{"compound": "methylated amorphous SiO2 with 2.8 Si-CH3/nm² and 1.4 OH/nm² (model of SiOCH)", "system": "reaction [C4H9O3P]H* + Ru(EtCp)2 → [C4H9O3P]Ru(EtCp)* + EtCpH (Ru(EtCp)2 = bis(ethylcyclopentadienyl)ruthenium) at a full inhibitor layer of butylphosphonic acid (bound by BuPO3H2 + OH* → PC4H10O3* + H2O; 0.7 per nm²), 1.45 nm² periodic slab, gas held at 10 Pa", "method": "transition-state theory on rev-vdW-DF2//r2SCAN+rVV10", "remark": "not checked against measurements; one patch of a glass that a learned potential made; the slab may have a lower form; with estimated vibrations", "Arrhenius activation energy for reaction from the adsorbed state (250 °C) [eV]": 1.80, "log10 of the rate constant from the adsorbed state in s⁻¹ at 250 °C": -4.2, "log10 of the reverse rate constant in s⁻¹ at 250 °C": 5.3, "Arrhenius activation energy of the gaseous product's desorption step, 250 °C [eV]": 1.34, "log10 of the first-order rate constant for desorption of the gaseous product in s⁻¹ at 250 °C": 6.4, "log10 of the reaction probability per surface collision at 250 °C": -15.6}